Simulation summary

| formula | symmetry | system | theory | remark | isotropic ¹⁷O hyperfine coupling a [MHz] | axial ¹⁷O hyperfine coupling b (A∥ = a + 2b) [MHz] | quadrupole coupling eQVzz/h of ¹⁷O [MHz] | net spin on the atom (in its Voronoi cell) [electrons] |
|---|---|---|---|---|---|---|---|---|
| monoclinic HfO2 | P21/c | C on O's site next to Zr on Hf's site, charge -1, spin 1/2, on the O site with 4 Hf at a mean 2.20 Å, about C1 symmetry, nucleus: O with 4 Hf at 2.13 to 2.28 Å, 2.66 Å from the atom with the most spin | PBEsol on HSE06 geometries | this charge is never the stable one | -6.33 | -5.11 | -0.82 | 0.031 |
| rutile SnO2 | P42/mnm | Ta on Sn's site next to a vacancy of Sn, charge -2, spin 1/2, about C1 symmetry, nucleus: O with 3 Sn at 2.07 to 2.08 Å, 2.63 Å from the atom with the most spin | PBEsol on HSE06 geometries | - | -8.18 | -16.9 | 4.99 | 0.104 |